Computed values

| Compound | Space group | System | Method | Result |
|---|---|---|---|---|
| tetragonal N3 Ta2 | P-4m2, #115 | - | DFT-LDA | theoretical E_gap 0.00 eV |
| orthorhombic Ir1 Lu1 Si1 | Pnma, #62 | (201) face | r2SCAN meta-GGA | γ_surf 1.86 J m⁻² |
| triclinic O11 Sb2 Sr6 | P1, #1 | - | r2SCAN meta-GGA | V/N 16.1 Å³/atom |
| tetragonal Er1 In5 Rh1 | P4/mmm, #123 | - | r2SCAN meta-GGA | E_form -0.52 eV/atom |
| orthorhombic Bi1 Ca2 Na3 O6 | Fddd, #70 | (010) face | r2SCAN+rVV10 | γ_surf 0.89 J m⁻² |
| orthorhombic Hf1 O8 Te2 Zr1 | Pnc2, #30 | - | HSE06 hybrid DFT | theoretical E_gap 4.12 eV |
| tetragonal I1 Te3 | P4/nmm, #129 | - | rev-vdW-DF2 | V/N 35.4 Å³/atom |
| cubic Li6 O2 Po1 | Fd-3m, #227 | - | r2SCAN meta-GGA | V/N 13.5 Å³/atom |
| GaAs incorporating 25% AlAs and 10^18.8 beryllium atoms per cm³, grown at 400 °C with anion share 1 under a hydrogen pressure of 10^−1 bar and subsequently heat-treated at 400 °C | - | - | VASP (PBEsol) | log10 of the hole concentration in cm⁻³ 18.80; μ − μ_sat -0.228 eV |
| tetragonal Al1 Bi1 K1 Pd2 | I4/mmm, #139 | (001) face | r2SCAN+rVV10 | γ_surf 0.19 J m⁻² |
| crystal of BP with zinc doping of 10^17.15 per cm³, thermally annealed at 700 °C following 1100 °C growth at anion share 0 under hydrogen at 10^−1 bar | - | - | VASP (PBEsol) | log10 of the hole concentration in cm⁻³ 16.75; acceptor energy level 0.148 eV; μ − μ_sat 0.882 eV |
| tetragonal Ta1 Ti2 | I4/mmm, #139 | (110) face | DFT (PBE) | workfunction 4.49 eV |